Task: estimate the HSE06 hybrid DFT result for zinc silicon nitride (I-42d).
Answer: calculated band gap E_g 4.59 eV